compound & system & theory & remark & molecular adsorption energy (negative if bound) [eV] \\
\hline
amorphous SiO$_{2}$ with 4.1×10¹⁴ OH/cm² & (cyclopentadienyl)tris(dimethylamido)hafnium adsorbed on a full inhibitor layer of trimethoxy(phenyl)silane (bound by SiPh(OMe)3 + H* → SiC8H11O2* + CH4O; 2.1 per nm²), surface cell area 1.45 nm² & optB88-vdW//r2SCAN+rVV10 & not checked against measurements; one patch of a glass that a learned potential made; the slab has a lower form & -1.01 \\